DFT results

compound; space group; functional; volume [Å³ per atom]
Zr2Si2TeS; P4mm; r2SCAN+rVV10; 19.6
InAsO4 (indium(III) arsenate); P3121; DFT (PBEsol); 15.2
NaInSnO4; Pnma; r2SCAN+rVV10; 12.3
PdCuPb; P63/mmc; r2SCAN+rVV10; 16.9
Hf2NbN3; P-3m1; DFT (r2SCAN); 11.3
Y3BiO4Br4; P4mm; DFT (r2SCAN); 21.3
CsLuO2; P21/m; DFT (r2SCAN); 20.6
MgAl6C3O4; R3; DFT (r2SCAN); 11.2